Simulation summary

clean (100) surface of TiN, surface Ti atom (bonded to 5 N, and to O of the adsorbate; 0.1 Å below the adsorbate-free surface's top heavy atom; one of 4 alike) beside the adsorbed product of the step W(CO)6 → W(CO)5* + CO*, surface coverage 0.86 nm⁻²; PBEsol ΔSCF on r2SCAN+rVV10 geometries (remark: its lab check passed, but had no case like this; the program warned about the relaxation's electronic state; its calibration, in a metal, may not carry over; the product may have lower forms); Ti 2p3/2 BE (vs. EF, one-point calibration to experiment): 454.94 eV
clean (001)-oriented C54 TiSi2 surface, surface Ti atom (bonded to 8 Si, and to F of the adsorbate; level with the adsorbate-free surface's top heavy atom) beside intact adsorbed octafluorocyclobutane, surface coverage 0.64 nm⁻²; RPBE ΔSCF on r2SCAN+rVV10 geometries (remark: its lab check passed, but had no case like this; the thin slab distorts; the surface is metastable, as it has a lower form; its calibration, in a metal, may not carry over; at best metastable, as a reacted form is lower); Ti 2p3/2 BE (vs. EF, one-point calibration to experiment): 453.84 eV